crystal  symmetry  system  method  remark  result
BaCaMg4As4  P2/m  -2.4% biaxial strain in the (001) plane, other dimensions held  GGA-PBEsol  without LO-TO splitting  highest zone-center phonon frequency 320 cm-1
Li2TaNbO6  P4mm  -  GGA-PBE  doubtful  hole mass (harmonic mean over directions) 1.721 m_e